First-principles data

At the DFT (r2SCAN) level, a Ga atom (bonded to 6 O at 1.92 to 2.09 Å) in amorphous-phase InGaZnO4 (quenched structure 4, no defects) (remark: such values missed their lab check; a learned potential made the glass) shows a ⁷¹Ga NMR quadrupolar coupling parameter C_Q of 13.6 MHz and an electric field gradient asymmetry parameter of 0.40.